Calculated properties

monoclinic Ag3AuAs4O12 (space group C2) by PBE+D3 (remark: doubtful: it includes the strain energy of another functional's geometry) -> energy of mixing from AgAsO3 and AuAsO3 in the C2/c structure 8.610 meV/atom